BeTe (beryllium telluride) [P-3m1, trigonal]
functional: HSE06+D3
lowest q = 0 optical phonon frequency ν_opt (minus sign if imaginary): 41.60 1/cm

potassium tin hydride (K2SnH6) [Fm-3m, cubic]
functional: MACE-MPA-0 (machine-learned potential)
Voigt–Reuss–Hill shear modulus: 4.77 GPa
Hill-averaged Young's modulus: 12.73 GPa
second-order elastic constant C11: 21.23 GPa
second-order elastic constant C12: 8.65 GPa
second-order elastic constant C44: 3.96 GPa
Poisson's ratio from the Hill-averaged bulk and shear moduli: 0.335

Sc2AgSi2 [P4/mbm]
functional: WC
N(E) within ~0.2 eV of EF: 0.502 states/eV per atom

KHF2 [R-3m]
functional: vdW-DF2
E_form: -2.49 eV per atom
experimental value: KHF2 (I4/mcm): formation enthalpy -927.7 kJ/mol (298.15 K)